DFT results

When the reaction Ru(tmm)(CO)3 → Ru(tmm)(CO)2* + CO* (Ru(tmm)(CO)3 = tricarbonyl(trimethylenemethane)ruthenium) at a full inhibitor layer of aniline (bound by aniline → C6H6N* + ½ H2; 2.7 per nm²) on bare W(110) (1.48 nm² cell, gas at 10 Pa) is calculated with transition-state theory on rev-vdW-DF2//r²SCAN+rVV10 (remark: not checked against measurements; the product can fall back, so it assumes a further step that takes 1 s; with estimated vibrations), the base-10 logarithm of the per-site net rate in s⁻¹ at 150 °C, assuming no competing reactions is -2.2, the base-10 logarithm of the per-site net rate in s⁻¹ at 250 °C, assuming no competing reactions is -5.0 and the base-10 logarithm of the per-site net rate in s⁻¹ at 350 °C, assuming no competing reactions is -6.9.

When the reaction Ru(EtCp)* + H2 → RuH* + EtCpH on Si(100)-(2×1), with one H on each dimer atom, carrying the product of Si-H* + Ru(EtCp)(dmpd) → Si-Ru(EtCp)* + Hdmpd (lateral cell area 1.18 nm², under 10 Pa of gas) is calculated with transition-state theory on optB88-vdW//r²SCAN+rVV10 (remark: not checked against measurements; other bonds change too; the product can fall back, so it assumes a further step that takes 1 s; the reference surface relaxed to a lower form; the saddle may be that of another motion), the base-10 logarithm of the per-site net rate in s⁻¹ at 150 °C, assuming no competing reactions is -4.0, the base-10 logarithm of the per-site net rate in s⁻¹ at 250 °C, assuming no competing reactions is -3.3, the base-10 logarithm of the per-site net rate in s⁻¹ at 350 °C, assuming no competing reactions is -3.0 and the base-10 logarithm of the per-site net rate in s⁻¹ at 450 °C, assuming no competing reactions is -1.5.

We ran transition-state theory on r²SCAN+rVV10 on the reaction O-[C3H9Si]* + HfCp(OMe)3 → O-Hf(C5H5)(OMe)2* + [C3H9Si]OMe (HfCp(OMe)3 = (cyclopentadienyl)trimethoxohafnium) at a full inhibitor layer of (dimethylamino)trimethylsilane (bound by SiMe3(NMe2) + H* → SiC3H9* + C2H7N; 2.5 per nm²) on amorphous HfO₂ film surface with an areal OH density of 6.7/nm² (lateral cell area 1.19 nm², under 10 Pa of gas) (remark: not checked against measurements; from a constrained structure, not a true saddle; one patch of a glass that a learned potential made; the separated products may be too high; with estimated vibrations) and found that its base-10 logarithm of the per-site net rate in s⁻¹ at 150 °C, assuming no competing reactions is -12.1, its base-10 logarithm of the per-site net rate in s⁻¹ at 250 °C, assuming no competing reactions is -11.2 and its base-10 logarithm of the per-site net rate in s⁻¹ at 350 °C, assuming no competing reactions is -10.6.

When the reaction Mo(MeCp)(CO)(NO)* + H2 → MoH(CO)(NO)* + MeCpH on amorphous MoO3 with 4.1 OH per nm² (a model of molybdenum's native oxide), carrying the product of Mo(MeCp)(CO)2(NO) → Mo(MeCp)(CO)(NO)* + CO (lateral cell area 1.46 nm², under 10 Pa of gas) is calculated with transition-state theory on optB88-vdW//r²SCAN+rVV10 (remark: not checked against measurements; a higher saddle may lie on the way; a lower path may exist; a spin crossing wasn't calculated; its electronic state is in doubt; one patch of a glass that a learned potential made; the precursor's own reaction is doubtful), the base-10 logarithm of the per-site net rate in s⁻¹ at 150 °C, assuming no competing reactions is -15.7, the base-10 logarithm of the per-site net rate in s⁻¹ at 250 °C, assuming no competing reactions is -12.0, the base-10 logarithm of the per-site net rate in s⁻¹ at 350 °C, assuming no competing reactions is -9.6 and the base-10 logarithm of the per-site net rate in s⁻¹ at 450 °C, assuming no competing reactions is -7.8.

When the reaction [C6H6N]H* + Ru(EtCp)2 → [C6H6N]Ru(EtCp)* + EtCpH (Ru(EtCp)2 = bis(ethylcyclopentadienyl)ruthenium) at a full inhibitor layer of aniline (bound by aniline → C6H6N* + ½ H2; 4.0 per nm²), less one molecule per cell, on Ru(0001)-(2×2)-O (0.25 ML, hcp sites) (lateral cell area 1.76 nm², under 10 Pa of gas) is calculated with transition-state theory on optB88-vdW//r²SCAN+rVV10 (remark: not checked against measurements; with estimated vibrations), the base-10 logarithm of the per-site net rate in s⁻¹ at 150 °C, assuming no competing reactions is -14.0, the base-10 logarithm of the per-site net rate in s⁻¹ at 250 °C, assuming no competing reactions is -11.4 and the base-10 logarithm of the per-site net rate in s⁻¹ at 350 °C, assuming no competing reactions is -9.6.

We ran transition-state theory on rev-vdW-DF2//r²SCAN+rVV10 on the reaction [C6H6N]* + Si(NCO)4 → NCO* + [C6H6N]Si(NCO)3 at a full inhibitor layer of aniline (bound by aniline → C6H6N* + ½ H2; 5.4 per nm²) on bare Cu(111) surface (lateral cell area 1.48 nm², under 10 Pa of gas) (remark: not checked against measurements; a higher saddle may lie on the way; a surface atom is drawn up, over an unknown barrier; an unconfirmed saddle; the separated products may be too high; with estimated vibrations) and found that its base-10 logarithm of the per-site net rate in s⁻¹ at 150 °C, assuming no competing reactions is -21.3, its base-10 logarithm of the per-site net rate in s⁻¹ at 250 °C, assuming no competing reactions is -17.6 and its base-10 logarithm of the per-site net rate in s⁻¹ at 350 °C, assuming no competing reactions is -15.1.

When the reaction O-H* + Co(iPr-amd)2 → O-Co(iPr-amd)* + HiPr-amd (Co(iPr-amd)2 = bis(N,N'-diisopropylacetamidinato)cobalt) on amorphous SiO₂ film surface with an areal OH density of 4.1/nm² (lateral cell area 1.45 nm², under 10 Pa of gas) is calculated with transition-state theory on HSE06-D3(BJ)//r²SCAN+rVV10 (remark: r2SCAN+rVV10 missed its lab check on sticking probabilities; from a constrained structure, not a true saddle; its electronic state is in doubt; one patch of a glass that a learned potential made; the slab has a lower form; with estimated vibrations), the base-10 logarithm of the per-site net rate in s⁻¹ at 150 °C, assuming no competing reactions is 0.4, the base-10 logarithm of the per-site net rate in s⁻¹ at 250 °C, assuming no competing reactions is 0.5, the base-10 logarithm of the per-site net rate in s⁻¹ at 350 °C, assuming no competing reactions is -0.5 and the base-10 logarithm of the per-site net rate in s⁻¹ at 450 °C, assuming no competing reactions is -1.5.

We ran transition-state theory on HSE06-D3(BJ)//r²SCAN+rVV10 on the reaction O-H* + Hf(NMe2)4 → O-Hf(NMe2)3* + HNMe2 (Hf(NMe2)4 = tetrakis(dimethylamido)hafnium) at a full inhibitor layer of aniline (bound by aniline + OH* → C6H6N* + H2O; 3.3 per nm²), less one molecule per cell, on hydroxylated (0001) face of hexagonal La₂O₃ at an areal OH density of 10.0 nm⁻² (lateral cell area 1.20 nm², under 10 Pa of gas) (remark: not checked against measurements; the slab has a lower form; the surface has many forms, and lower ones may exist; with estimated vibrations) and found that its base-10 logarithm of the per-site net rate in s⁻¹ at 150 °C, assuming no competing reactions is -6.8, its base-10 logarithm of the per-site net rate in s⁻¹ at 250 °C, assuming no competing reactions is -6.7 and its base-10 logarithm of the per-site net rate in s⁻¹ at 350 °C, assuming no competing reactions is -6.6.

When the reaction O-H* + Ru(EtCp)(NC4H4) → O-Ru(NC4H4)* + EtCpH (Ru(EtCp)(NC4H4) = (ethylcyclopentadienyl)(pyrrolyl)ruthenium) on amorphous WO3 with 4.1 OH per nm² (a model of tungsten's native oxide) (1.46 nm² cell, gas at 10 Pa) is calculated with transition-state theory on r²SCAN+rVV10 (remark: this method missed its lab check on sticking probabilities; a lower path may exist; one patch of a glass that a learned potential made), the base-10 logarithm of the per-site net rate in s⁻¹ at 150 °C, assuming no competing reactions is -11.1, the base-10 logarithm of the per-site net rate in s⁻¹ at 250 °C, assuming no competing reactions is -6.5, the base-10 logarithm of the per-site net rate in s⁻¹ at 350 °C, assuming no competing reactions is -4.8 and the base-10 logarithm of the per-site net rate in s⁻¹ at 450 °C, assuming no competing reactions is -3.6.

When the reaction Mo(CO)6 → Mo(CO)5* + CO* at a full inhibitor layer of octylphosphonic acid (bound by OctPO3H2 → PC8H18O3* + ½ H2; 5.0 per nm²), less one molecule per cell, on bare TiN(100) (1.78 nm² cell, gas at 10 Pa) is calculated with transition-state theory on rev-vdW-DF2//r²SCAN+rVV10 (remark: not checked against measurements; a surface atom is drawn up, over an unknown barrier; from a constrained structure, not a true saddle; its electronic state is in doubt; the final products' energy is unknown; with estimated vibrations), the base-10 logarithm of the per-site net rate in s⁻¹ at 150 °C, assuming no competing reactions is -83.0, the base-10 logarithm of the per-site net rate in s⁻¹ at 250 °C, assuming no competing reactions is -67.5 and the base-10 logarithm of the per-site net rate in s⁻¹ at 350 °C, assuming no competing reactions is -56.9.

When the reaction [C2H3O2]* + MoCp2H2 → H* + [C2H3O2]MoH(C5H5)2 (MoCp2H2 = bis(cyclopentadienyl)dihydridomolybdenum) at a full inhibitor layer of acetic acid (bound by AcOH + NH2* → C2H3O2* + NH3; 4.3 per nm²), less one molecule per cell, on a-Si₃N₄ with 4.3 NH₂/nm² and 4.3 NH/nm² (lateral cell area 1.16 nm², under 10 Pa of gas) is calculated with transition-state theory on ωB97M-V//r²SCAN+rVV10 (remark: not checked against measurements; a higher saddle may lie on the way; an unconfirmed saddle; its edge-sharing tetrahedra may be unusually reactive; one patch of a glass that a learned potential made; the slab has a lower form; with estimated vibrations), the base-10 logarithm of the per-site net rate in s⁻¹ at 150 °C, assuming no competing reactions is -27.8, the base-10 logarithm of the per-site net rate in s⁻¹ at 250 °C, assuming no competing reactions is -22.8 and the base-10 logarithm of the per-site net rate in s⁻¹ at 350 °C, assuming no competing reactions is -19.4.

We ran transition-state theory on rev-vdW-DF2//r²SCAN+rVV10 on the reaction [C5H4N]* + Ru(tmm)(CO)3 → [C5H4N]Ru(tmm)(CO)2* + CO (Ru(tmm)(CO)3 = tricarbonyl(trimethylenemethane)ruthenium) at a full inhibitor layer of pyridine (bound by pyridine → C5H4N* + ½ H2; 4.2 per nm²), less one molecule per cell, on bare Pt(111) surface (lateral cell area 1.67 nm², under 10 Pa of gas) (remark: not checked against measurements; from a constrained structure, not a true saddle; the final products' energy is unknown; with estimated vibrations) and found that its base-10 logarithm of the per-site net rate in s⁻¹ at 150 °C, assuming no competing reactions is -42.4, its base-10 logarithm of the per-site net rate in s⁻¹ at 250 °C, assuming no competing reactions is -34.7 and its base-10 logarithm of the per-site net rate in s⁻¹ at 350 °C, assuming no competing reactions is -29.4.

When the reaction Ru(EtCp)2 → C14H17Ru* + H* (by C-H scission, and then H2O leaves to the gas; Ru(EtCp)2 = bis(ethylcyclopentadienyl)ruthenium) at a full inhibitor layer of pyridine (bound by pyridine → pyridine*; 1.9 per nm²) on amorphous RuO₂ film on Ru(0001) bearing 3.8 OH/nm² (model of the native oxide on Ru) (lateral cell area 1.57 nm², under 10 Pa of gas) is calculated with transition-state theory on optB88-vdW//r²SCAN+rVV10 (remark: not checked against measurements; its electronic state is in doubt; one patch of a glass that a learned potential made; the reference layer relaxed to a lower form; with estimated vibrations), the base-10 logarithm of the per-site net rate in s⁻¹ at 150 °C, assuming no competing reactions is -3.8, the base-10 logarithm of the per-site net rate in s⁻¹ at 250 °C, assuming no competing reactions is -2.4 and the base-10 logarithm of the per-site net rate in s⁻¹ at 350 °C, assuming no competing reactions is -2.2.

We ran transition-state theory on ωB97M-V//r²SCAN+rVV10 on the reaction Si-H* + Ru(tmm)(CO)3 → Si-Ru(CO)3(tmm·H)* (Ru(tmm)(CO)3 = tricarbonyl(trimethylenemethane)ruthenium) on (0001) face of 4H-SiC with a single hydrogen atom on every outermost silicon (lateral cell area 0.98 nm², under 10 Pa of gas) (remark: r2SCAN+rVV10 missed its lab check on sticking probabilities; on the hexagonally stacked one of this polytype's two terraces; the product can fall back, so it assumes a further step that takes 1 s; with estimated vibrations) and found that its base-10 logarithm of the per-site net rate in s⁻¹ at 150 °C, assuming no competing reactions is -20.6, its base-10 logarithm of the per-site net rate in s⁻¹ at 250 °C, assuming no competing reactions is -16.7, its base-10 logarithm of the per-site net rate in s⁻¹ at 350 °C, assuming no competing reactions is -14.1 and its base-10 logarithm of the per-site net rate in s⁻¹ at 450 °C, assuming no competing reactions is -12.4.

We ran transition-state theory on rev-vdW-DF2//r²SCAN+rVV10 on the reaction MoCl5 → MoCl4* + Cl* at a full inhibitor layer of phenylphosphonic acid (bound by PhPO3H2 + OH* → PC6H6O3* + H2O; 3.6 per nm²), less one molecule per cell, on amorphous Al₂O₃ film surface with an areal OH density of 7.2/nm² (lateral cell area 1.11 nm², under 10 Pa of gas) (remark: not checked against measurements; an unconfirmed saddle; one patch of a glass that a learned potential made; the product can fall back, so it assumes a further step that takes 1 s; the reference layer relaxed to a lower form; the slab has a lower form; with estimated vibrations) and found that its base-10 logarithm of the per-site net rate in s⁻¹ at 250 °C, assuming no competing reactions is -24.7, its base-10 logarithm of the per-site net rate in s⁻¹ at 400 °C, assuming no competing reactions is -22.2 and its base-10 logarithm of the per-site net rate in s⁻¹ at 550 °C, assuming no competing reactions is -20.7.

When the reaction [C4H7O]* + Ru(tmm)(CO)3 → [C4H7O]Ru(tmm)(CO)2* + CO (Ru(tmm)(CO)3 = tricarbonyl(trimethylenemethane)ruthenium) at a full inhibitor layer of butanal (bound by butanal → C4H7O* + ½ H2; 6.1 per nm²) on bare Co(0001) surface (lateral cell area 1.47 nm², under 10 Pa of gas) is calculated with transition-state theory on rev-vdW-DF2//r²SCAN+rVV10 (remark: not checked against measurements; from a constrained structure, not a true saddle; the final products' energy is unknown; with estimated vibrations), the base-10 logarithm of the per-site net rate in s⁻¹ at 150 °C, assuming no competing reactions is -74.0, the base-10 logarithm of the per-site net rate in s⁻¹ at 250 °C, assuming no competing reactions is -60.1 and the base-10 logarithm of the per-site net rate in s⁻¹ at 350 °C, assuming no competing reactions is -50.6.

We ran transition-state theory on optB88-vdW//r²SCAN+rVV10 on the reaction C5H13O2Si* → C3H7* + C2H6O2Si* at a full inhibitor layer of trimethoxy(propyl)silane (bound by Si(nPr)(OMe)3 → SiC5H13O2* + CH3O*; 1.3 per nm²) on bare TiSi₂(001) in the C54 phase (lateral cell area: 1.57 nm²) (remark: r2SCAN+rVV10 missed its lab check on layers' densities and losses; other bonds change too; the product can fall back, so it assumes a further step that takes 1 s; the products may lie far above their lowest places; the slab has a lower form; with estimated vibrations) and found that its base-10 logarithm of the per-site net rate in s⁻¹ at 150 °C, assuming no competing reactions is -9.8.